3C-SiC in F-43m, Sc on C's site, charge +1, Sc relaxed off the site, like an interstitial beside a vacancy
functional: HSE06
remark: from a small supercell, whose images affect the defect strongly
interatomic distance from Sc to each of its 3 nearest C among the neighbours of Sc and of its original site: 2.13 angstrom
k$_{stretch}$(Sc–C) for the 3 nearest C neighbouring Sc or its starting site: 9.1 eV/Å²
interatomic distance from Sc to each of its 3 nearest Si among the neighbours of Sc and of its original site: 2.30 angstrom
k$_{stretch}$(Sc–Si) for the 3 nearest Si neighbouring Sc or its starting site: 15.9 eV/Å²
Sc–Si distance (4th nearest Si among the neighbors of Sc and of its original site): 2.93 angstrom
longitudinal spring constant between scandium and its 4th nearest silicon atom among the neighbors of its relaxed and initial positions: 1.6 eV/Å²